## Li4Ag2InBi (R3m)
r2SCAN+SOC results
density of states within about 0.2 eV of the Fermi level: 0.242 states/eV per atom

## Ti4S4TeSe3 (P3m1), freestanding sheet, 1-layer
r2SCAN+D3(BJ)-ATM+SOC results
density of states within about 0.2 eV of the Fermi level: 0.230 states/eV per atom

## CuSnO2 (P4mm), freestanding sheet, 1-layer
PBE+D3 results
remark: doubtful
density of states within about 0.2 eV of the Fermi level: 0.282 states/eV per atom

## WMoSi4 (010) (Cmmm), 15.7 Å thick layer
PBEsol results
density of states within about 0.2 eV of the Fermi level: 0.321 states/eV per atom

## MoCo (P4/mmm), (101) surface, 4.3 Å film
PBEsol results
density of states within about 0.2 eV of the Fermi level: 1.339 states/eV per atom

## YTaC2 (11-20) (R-3m), 8.1 Å thick layer
RPBE results
density of states within about 0.2 eV of the Fermi level: 0.300 states/eV per atom

## Ni3Fe (100) (Pmmn), 6.0 Å thick layer
r2SCAN results
density of states within about 0.2 eV of the Fermi level: 0.882 states/eV per atom
spin polarisation near the Fermi level: -69.75 %
largest spin moment on one atom: 3.158 μB

## Ti2CN (11-20) (R-3m), 7.6 Å thick layer
PBE results
density of states within about 0.2 eV of the Fermi level: 0.349 states/eV per atom

## RuCoSi2 (110) (P4/mmm), 6.1 Å thick layer
PBEsol results
density of states within about 0.2 eV of the Fermi level: 0.399 states/eV per atom

## RuCo6 (001) (C2/m), 16.4 Å thick layer
PBEsol results
density of states within about 0.2 eV of the Fermi level: 1.473 states/eV per atom
spin polarisation near the Fermi level: -31.88 %
largest spin moment on one atom: 1.827 μB

## MoGe2 (Pnma), (100) surface, 6.3 Å film
PBE results
density of states within about 0.2 eV of the Fermi level: 0.623 states/eV per atom

## α-Sr2CrO4 (001), 12.5 Å thick layer
PBE results
density of states within about 0.2 eV of the Fermi level: 0.390 states/eV per atom
spin polarisation near the Fermi level: 97.24 %
largest spin moment on one atom: 1.725 μB